{"formula": "orthorhombic sodium nickel oxide Na6NiO4", "sg": "Cmc21, orthorhombic", "xc": "PBE+U", "magnetic moment per atom [μ_B/atom]": 0.18}